DFT results

When outward Cl diffusion at Al-terminated θ-CuAl₂(001) (1.4 Cl atoms/nm², from its most stable site 2.15 to 4.3 Å deep to that up to 2.15 Å deep) is calculated with RPBE + harmonic transition-state theory on rescaled rev-vdW-DF2 geometries and vibrations (remark: not checked against measurements; metastable, as a structure with a displaced host atom lies lower), the log10 of the rate constant in s⁻¹ (200 °C) is 6.1, the log10 of the rate constant in s⁻¹ (300 °C) is 7.2 and the log10 of the rate constant in s⁻¹ (400 °C) is 8.0.
When Ta(CH₃)₂Cl/Al₃Ta(110) (Al-terminated) is calculated with RPBE//rev-vdW-DF2 (remark: the same calculation in rev-vdW-DF2 missed its lab check), the formation energy (against Ta(s), CH4(g), HCl(g) and H2(g)) is 0.97 eV.
We ran r2SCAN+rVV10 on a substrate-free Hf₀.₅Zr₀.₅O₂ film with a thickness of 8 cation layers, cut parallel to the (101) plane of the polar Pca21 crystal (polar axis c, Hf and Zr in alternate planes, bare) (remark: this method missed its lab check) and found that its change from the bulk in the spacing between cation layers 1 and 2 (counted from the polarization's positive face) is -25.9 %, its change from the bulk in the spacing between cation layers 2 and 3 (counted from the polarization's positive face) is 13.3 %, its change from the bulk in the spacing between cation layers 3 and 4 (counted from the polarization's positive face) is -5.4 %, its change from the bulk in the spacing between cation layers 4 and 5 (counted from the polarization's positive face) is 1.1 %, its change from the bulk in the spacing between cation layers 5 and 6 (counted from the polarization's positive face) is 2.4 % and its change from the bulk in the spacing between cation layers 6 and 7 (counted from the polarization's positive face) is 6.1 %.
We ran harmonic transition-state theory on optB88-vdW//rev-vdW-DF2 on the reaction dmap* → CH3N(CH3)CH2C(CH3)O* + H* on Ni/Si-terminated NiSi(111) precovered with 10.4 O per nm² (1.16 nm² cell, dmap: 1-dimethylamino-2-propoxide) (remark: the same calculation in rev-vdW-DF2 missed its lab check on clean surfaces' barriers; the surface itself rearranges; the layer rearranges into a lower form than its reference; the layer has a lower arrangement that the search missed; the search may have missed a lower arrangement of the layer; may include a further rebuilding of the surface; may be too fast, as any rise to the separated fragments isn't counted) and found that its log10 of the backward rate constant in s⁻¹ (300 °C, per site at unit coverages) is -2.2.